[HSE06 ΔSCF on r2SCAN+rVV10 geometries] α-cristobalite SiO2(101) with 4.9 single silanols per nm², C atom (in C8H13HfO; bonded to 3 H and C) of the adsorbed product of the step O-H* + Hf(MeCp)2Me(OMe) → O-Hf(MeCp)Me(OMe)* + MeCpH, coverage 0.61 per nm² (remark: not checked against measurements; the product may have lower forms): core-level C 1s binding-energy shift (relative to C bonded to 3 H and C in gaseous Hf(MeCp)2Me(OMe)) = 0.44 eV
[RPBE ΔSCF on r2SCAN+rVV10 geometries] bare Mo(110), C atom (bonded to 3 H and C) of intact adsorbed RuCpEt(CO)2, coverage 0.89 per nm² (remark: not checked against measurements): core-level C 1s binding-energy shift (relative to C bonded to 3 H and C in gaseous RuCpEt(CO)2, after adding the adsorbate-free surface's work function) = -0.99 eV